{"compound": "SiCl4 on Si-terminated TaSi2(10-12) with a preadsorbed CH3O density of 6.5 × 10¹⁴ cm⁻²", "system": "1.53 nm² surface supercell", "method": "r²SCAN+rVV10//rev-vdW-DF2", "remark": "the same calculation in rev-vdW-DF2 missed its lab check on clean surfaces", "adsorbate binding energy (negative = attractive) [eV]": -0.33, "change in E_ads with respect to the pristine surface (positive = less strongly bound) [eV]": 0.09}
{"compound": "layered hexagonal (held flat) AlN with Mg on 8.33% of the cation sites and Ti on 8.33% of the cation sites", "system": "clamped to the wurtzite phase's (0001) plane at -2% biaxial strain, one quasi-random Al40Mg4Ti4N48 cell", "method": "LDA", "remark": "not checked against measurements", "a lattice parameter [Å]": 3.068, "lattice constant c [Å]": 4.452}
{"compound": "rutile TiO2", "space_group": "P42/mnm", "system": "Ir on Ti's site, net spin 0 μB at charge -1 and 1 μB at charge -2", "method": "DD-r²SCAN", "remark": "depends on the cell's size; from an extrapolated curve; such values missed their lab check", "Franck–Condon relaxation energy in charge state -2 after a vertical transition from charge state -1 [eV]": 0.69, "Huang–Rhys factor on the q = -2 potential energy surface, starting from the q = -1 structure": 20}
{"compound": "splitting of surface-bound CH2CCHCCH2 into surface-bound CH2CCHCCH and one hydrogen adatom on the nickel/silicon-terminated (010) face of NiSi (b the shortest axis, c the longest)", "method": "harmonic transition-state theory on r²SCAN+rVV10//rev-vdW-DF2", "remark": "the same calculation in rev-vdW-DF2 missed its lab check on barriers; the barrier may be too low, as DFT didn't follow the whole path", "log10 k_fwd (s⁻¹) at 200 °C": 0.9, "log10 k_fwd (s⁻¹) at 300 °C": 3.0, "log10 k_fwd (s⁻¹) at 400 °C": 4.5, "log10(k_rev/s⁻¹) at 300 °C, per site at unit coverages": 2.6}
{"compound": "CHCCHCHCCH adsorbed on the Rh(100) surface", "method": "rev-vdW-DF2", "d(C_ads–Rh_surf), shortest [Å]": 1.99, "longest C–C bond in the adsorbed species [Å]": 1.46}
{"compound": "Ag in place of one Si atom 2.3 Å below the Mo/Si-terminated tetragonal MoSi2(110) surface", "method": "RPBE on rescaled rev-vdW-DF2 geometries", "remark": "the same calculation in rev-vdW-DF2 missed its lab check on pure metals", "formation energy of substitutional Ag on the Si site (referenced to the elemental solids) [eV]": 3.15}
{"compound": "monoclinic ZrO2", "system": "substitutional Au on the Zr site, net magnetization 1 μB (q = +2), 0 μB (q = +1), metastable geometry for q = +1", "method": "HSE06", "remark": "the host also self-traps holes; such energies were too low in their lab check", "vertical photoionization energy for hole emission from charge state +2 [eV]": 1.55}
{"compound": "α-Al2O3", "space_group": "R-3c", "system": "interstitial Ag, in its lowest form at each charge", "method": "HSE06", "remark": "the same atoms are lower as another defect; not checked against measurements", "ΔEf (q = +1, EF = E_VBM) at a hydrostatic volume change ΔV/V0 = -1.5% [meV]": 455, "ΔEf (q = +1, EF = E_VBM) at a hydrostatic volume change ΔV/V0 = +1.5% [meV]": -440, "change in defect formation energy at -2% biaxial strain in the (001) plane for charge state +1, with the Fermi level at the VBM [meV]": 778, "change in defect formation energy at +2% biaxial strain in the (001) plane for charge state +1, with the Fermi level at the VBM [meV]": -542, "ΔE_form (-1% strain, uniaxial stress ∥ [100], q = +1, EF at VBM, most stable orientation) [meV]": 136, "ΔE_form (+1% strain, uniaxial stress ∥ [100], q = +1, EF at VBM, most stable orientation) [meV]": -111}
{"compound": "amorphous In-Ga-Zn oxide (In:Ga:Zn = 4:1:1)", "system": "In atom (with a share of the trapped electrons; neighbours O at 2.12, 2.15 and 2.21 Å; nearest metal In at 2.99 Å; 1.71 Å from the defect) at an O vacancy with one H 4.0 Å away (charge -1; as H on metal; the missing O was bonded to 4 In; the metals nearest to the vacant site are In at 1.7 Å, In at 1.9 Å, In at 2.0 Å, Zn at 3.7 Å and Ga at 3.8 Å)", "method": "LAK on r²SCAN geometries", "remark": "such values missed their lab check, which had only other elements; a learned potential made the glass; metals trap two of the electrons, and in HSE06 such forms are almost never as stable as charge +1", "¹¹⁵In quadrupole coupling C_Q (eQV_zz/h) [MHz]": -294, "ηQ": 0.57}
{"compound": "amorphous InGaO_x (In/Ga = 1/2)", "system": "O atom (neighbours Ga at 1.86 Å (which has 5 O), Ga at 1.89 Å (6 O), Ga at 1.94 Å (5 O)), undefected host, quenched structure no. 2, broadening width 1 eV, energies corrected to reproduce the experimental peak in ZnO", "method": "r²SCAN with half a core hole", "remark": "not checked against measurements; a learned potential made the glass", "O K-edge absorption cross section at the 1st of 2 peaks [Mb]": 1.08, "O K-edge XANES peak height (absolute cross section, 2nd of 2 peaks) [Mb]": 1.32}
{"compound": "the reaction CH2C(C)CH2* → CH2CC* + CH2* on Al-terminated Ni2Al3(10-11)", "method": "harmonic transition-state theory on rev-vdW-DF2", "remark": "this method missed its lab check on barriers", "log10 k_fwd (s⁻¹) at 200 °C": -1.8, "log10 k_fwd (s⁻¹) at 300 °C": 1.0, "log10 k_fwd (s⁻¹) at 400 °C": 2.9, "log10(k_rev/s⁻¹) at 300 °C, per site at unit coverages": 2.7}
{"compound": "ZnSe", "system": "substitutional Sb on the Zn site, 1E20 defects/cc, defect charge +1, free-carrier scattering off", "method": "HSE06 (partly with r²SCAN force constants) + T-matrix and Boltzmann transport", "remark": "the same calculation in r2SCAN missed its lab check on dopants that give free carriers; the defect's scattering is probably a little low; from a small supercell, whose images affect the defect strongly", "phonon thermal conductivity at 300 K with defect-induced force-constant changes but no mass difference [W m⁻¹ K⁻¹]": 9.15}
{"compound": "Co(0001) (clean surface)", "system": "surface Co atom (bonded to H and 9 Co; level with the adsorbate-free surface's top heavy atom; one of 4 alike) beside reacted H2Se (split into Se (on Co) and 2 × H (on Co)), θ = 1.19 nm⁻²", "method": "PBEsol ΔSCF on r²SCAN+rVV10 geometries", "remark": "its lab check passed, but had no case like this; its calibration, in a metal, may not carry over; other products may be lower; about the mean of a spin-split line", "Co 2p3/2 binding energy (referenced to the Fermi level, calibrated to one measured line) [eV]": 778.20}
{"compound": "amorphous oxide with a metal composition of In:Ga:Zn = 2:1:1", "system": "Zn atom (bonded to 5 O; 3.92 Å from the defect) at an O vacancy holding one H (charge -1; as H on metal; the missing O was bonded to 1 Ga and 2 Zn; nearest metals Zn at 1.6 Å, Ga at 1.6 Å, Zn at 2.6 Å, Zn at 2.7 Å and Zn at 3.4 Å)", "method": "LAK on r²SCAN geometries", "remark": "such values missed their lab check; a learned potential made the glass; it may ionize in a larger cell; metals trap two of the electrons, and in HSE06 such forms are almost never as stable as charge +1", "⁶⁷Zn quadrupole coupling constant (C_Q) [MHz]": -25.1}
{"compound": "(010) facet of YF3", "system": "reaction Y(OCH3)2* + F* → Y vacancy + YF(OCH3)2(g) at a top Y atom (originally bonded to 8 F), surface unit cell of 1.66 nm²", "method": "ωB97M-V//r²SCAN+rVV10", "remark": "not checked against measurements", "etch product desorption energy [eV]": 6.79}
{"compound": "Si2N2O", "space_group": "Cmc21", "system": "substitutional P on the Si site, spin magnetic moments of 0 and 1 μB in charge states +1 and 0, respectively", "method": "DD-r²SCAN", "remark": "one charge is never the lowest (negative U); such values missed their lab check", "Franck–Condon relaxation energy in charge state +1 after a vertical transition from charge state 0 [eV]": 2.94, "Huang–Rhys factor on the q = +1 potential energy surface, starting from the q = 0 structure": 53, "1D effective phonon energy ħΩ, charge +1, +1/0 CCD [meV]": 53, "1D effective phonon energy ħΩ, charge 0, +1/0 CCD [meV]": 52, "0 K emission peak width (FWHM) for capture of a VBM hole by the 0 charge state [eV]": 0.89}
{"compound": "a Si vacancy near the interface of Al2O3 on Si(001)", "system": "1.8 Å into the Si from interface 2, the lower (001) face of Si against Al2O3, at a site bonded to 4 Si", "method": "TASK", "remark": "one site in one model; one charge is only metastable; the defect moves or rebonds away from this site; includes a wider rearrangement of the stack; not converged with the cell's size; the same calculation in HSE06 missed its lab check", "(+2/0) charge transition level above the Si VBM [eV]": -0.62}
{"compound": "clean AlN(10-10) with adsorbed Cl2", "system": "coverage 1.08 per nm², reacted: split into Cl (on Al) and Cl (on N), 1 Cl-Cl bond opened", "method": "ωB97M-V//r²SCAN+rVV10", "remark": "not checked against measurements; other products may be lower", "adsorption energy of the reacted state relative to the gas-phase molecule (negative if exothermic) [eV]": -3.73}
{"compound": "adsorbed nitrogen atom on an iridium (111) surface already carrying 1.9 cyclopentadienyl ligands per square nanometer", "system": "1.61 nm² surface supercell", "method": "rev-vdW-DF2", "remark": "the layer has a lower arrangement that the search missed", "d(N_ads–Ir_surf), shortest [Å]": 1.96}
{"compound": "amorphous In-Ga-Zn oxide (In:Ga:Zn = 10:1:1)", "system": "O atom (bonded to 4 In; 3.53 Å from the defect) at interstitial H (charge +1; as a hydroxyl; nearest metals In at 2.8 Å, Zn at 2.8 Å, In at 2.9 Å, Ga at 3.4 Å and In at 3.7 Å)", "method": "HSE06 on r²SCAN geometries", "remark": "such values missed their lab check; a learned potential made the glass; includes a lasting rearrangement of the glass", "¹⁷O quadrupolar coupling constant C_Q [MHz]": 2.69}
{"compound": "clean (001) facet of β-Mo2N", "system": "etch step *NH + HBr(g) → Br (on 3 Mo) + *NH-H (HBr splitting its H-Br bond; once the site has reacted with 1 HBr), surface unit cell of 1.44 nm²", "method": "r²SCAN+rVV10", "remark": "r2SCAN+rVV10's magnetism here may be an artefact; the saddle covers only a later part of the step; the surface is metastable, as it has a lower form", "transition-state Bader charge of the reacting N atom [e]": -1.24, "transition-state Bader charge of the reacting Mo atom [e]": 0.91, "transition-state Bader charge of the reacting Br atom [e]": -0.58, "transition-state Bader charge of the reacting H atom [e]": -0.07}
{"compound": "amorphous GaZnO_x (Ga/Zn = 5/1)", "system": "O atom (bonded to 2 Ga and 1 Zn at 1.83 to 2.02 Å), defect-free, melt-quenched sample 8", "method": "LAK on r²SCAN geometries", "remark": "such values missed their lab check; a learned potential made the glass", "¹⁷O quadrupolar coupling constant C_Q [MHz]": 5.06}
{"compound": "amorphous In-Ga-Zn oxide (In:Ga:Zn = 2:3:1)", "system": "Zn atom (with a share of the trapped electrons; neighbours O at 1.96 and 2.02 Å; H at 1.84 Å; nearest metal Ga at 2.46 Å; 1.58 Å from the defect) at an O vacancy holding one H (charge -1; as H on metal; the missing O was bonded to 1 In, 2 Ga and 1 Zn; nearest metals Zn at 1.6 Å, Ga at 2.0 Å, Ga at 2.1 Å, In at 2.5 Å and Ga at 2.9 Å)", "method": "LAK on r²SCAN geometries", "remark": "such values missed their lab check; a learned potential made the glass; it may ionize in a larger cell; metals trap two of the electrons, and in HSE06 such forms are almost never as stable as charge +1", "⁶⁷Zn quadrupole coupling constant (C_Q) [MHz]": 21.3, "ηQ": 0.68}
{"compound": "AbC CaB-derived PtSSe/HfS2 bilayer with the upper PtSSe layer translated by 7/12 of the long diagonal, S-Pt-Se from the bottom", "system": "heterostructure strained to a common lattice, labels start at the bottom plane, capital letters mark anions, AbC AbC stacking sits at 1/3", "method": "r²SCAN+rVV10", "remark": "not checked against measurements", "relative energy with respect to AbC AbC stacking [meV per unit cell]": 25.16, "interlayer distance between facing atomic planes [Å]": 3.114, "ΔV (top vacuum − bottom vacuum) [mV]": 691.4}
{"compound": "Al adatom at a close-packed W(110) step", "method": "PBEsol", "ΔE(terrace → step foot) [eV]": -0.775}
{"compound": "beta-Si3N4", "system": "pair made of substitutional C on the Si site and substitutional Ti on the Si site, net magnetization 1 μB (q = +1), 0 μB (q = 0), metastable geometry for q = 0", "method": "HISS", "remark": "such values missed their lab check", "Franck–Condon relaxation energy in charge state +1 after a vertical transition from charge state 0 [eV]": 0.99, "Huang–Rhys factor on the q = +1 potential energy surface, starting from the q = 0 structure": 14, "1D effective phonon energy ħΩ, charge +1, +1/0 CCD [meV]": 63, "Franck–Condon relaxation energy in charge state 0 after a vertical transition from charge state +1 [eV]": 1.04, "Huang–Rhys factor on the q = 0 potential energy surface, starting from the q = +1 structure": 14, "1D effective phonon energy ħΩ, charge 0, +1/0 CCD [meV]": 69}
{"compound": "amorphous oxide with a metal composition of In:Ga:Zn = 2:1:3", "system": "O atom (of a hydroxyl; neighbours In at 2.12 Å (which has 4 O), In at 2.32 Å (5 O), In at 2.60 Å (6 O); H at 0.973 Å; 0.97 Å from the defect) at interstitial H (charge +1; as a hydroxyl; nearest metals In at 2.5 Å, In at 2.7 Å, In at 2.8 Å, Zn at 2.9 Å and Zn at 3.1 Å)", "method": "LAK ΔSCF on r²SCAN geometries", "remark": "a learned potential made the glass; without the cell's charged background, about 0.2 eV higher per unit of positive charge", "XPS chemical shift ΔEb of the O 1s level relative to its mean in the defect-free film [eV]": 2.08}
{"compound": "(CH3)3CNH2 adsorbed on Ru(0001) precovered with 1.3 dmbd per nm²", "system": "1.59 nm² cell, dmbd: 2,3-dimethylbutadiene", "method": "optB88-vdW//rev-vdW-DF2", "remark": "the same calculation in rev-vdW-DF2 missed its lab check on clean surfaces", "adsorbate binding energy (negative = attractive) [eV]": -1.24}
{"compound": "clean GaAs(001) with the c(4×4)β reconstruction", "system": "neutral Cd atom on Ga's site, surface cell area 1.28 nm²", "method": "HSE06-D3(BJ)//r²SCAN+rVV10", "remark": "r2SCAN+rVV10 missed its lab check; its electronic state is in doubt; may include the trapping of the dopant's carrier", "E_seg from atomic layer 9 to atomic layer 7 (negative if favourable) [eV]": -0.06}
{"compound": "zircon (ZrSiO4)", "system": "pair made of substitutional La on the Zr site and a missing O atom, ground-state configuration in each charge state", "method": "HSE06", "remark": "the supercell may bias an open shell's anisotropy; not checked against measurements", "formation energy shift per percent of tensile biaxial (001) strain, q = -2, at EF = EV [meV/%]": -192, "dE_f/dε for uniaxial stress ∥ [100] (ε > 0 in tension, q = -2, EF = E_VBM, min. over orientations) [meV/%]": -132, "upper limit over orientations of the formation energy vs. tensile strain slope, uniaxial stress along [100], charge -2, Fermi energy at the valence band edge [meV/%]": -52}
{"compound": "amorphous InZnO_x (In/Zn = 2/1)", "system": "O atom (bonded to 2 In and 2 Zn; 3.97 Å from the defect) at interstitial H (charge -1; as H on metal; nearest metals Zn at 2.0 Å, In at 2.0 Å, Zn at 2.0 Å, Zn at 2.3 Å and Zn at 3.1 Å)", "method": "LAK on r²SCAN geometries", "remark": "such values missed their lab check; a learned potential made the glass; it may ionize in a larger cell; usually not the lowest form at this charge", "¹⁷O quadrupolar coupling constant C_Q [MHz]": 2.66}
{"compound": "N on O's site with added H near the interface of amorphous SiO2 on amorphous InGaZnO4 (model 2)", "system": "1.5 Å into the amorphous InGaZnO4 from interface 1", "method": "HISS", "remark": "one site in one model; includes a wider rearrangement of the stack; a lower state of another sort isn't counted; an unsure charge correction; the passivant doesn't stay bonded at the defect; not checked against measurements", "binding energy Eb referenced to an isolated H atom, positive for a bound state, with the defect charge unchanged at +5 [eV]": 3.84}